[r2SCAN meta-GGA] Hf₀.₅Zr₀.₅O₂ (Pca2₁) doped with Si at 6.25% of the cation sublattice, unstressed, a single quasi-random Hf₁₅Zr₁₅Si₂O₆₄ supercell, uniform P reversal in which polar and spacer layers trade places (remark: not checked against measurements; another path to the same state is lower): polarisation switching barrier = 27.8 meV per formula unit
[r2SCAN meta-GGA] amorphous InGaZnO4 (cooled at 3 K/ps), 12 O atoms (those within 4 Å of the defect) at an O vacancy (charge +2; the missing O was bonded to 1 In, 1 Ga and 2 Zn; nearest metals Zn at 2.1 Å, Zn at 2.2 Å, Ga at 2.2 Å, In at 2.3 Å and Ga at 2.9 Å) (remark: not checked against measurements; a learned potential made the glass; without the cell's charged background, about 0.2 eV higher per unit of positive charge): average initial-state O 1s core-level binding energy shift relative to the same atoms in the defect-free structure = 0.16 eV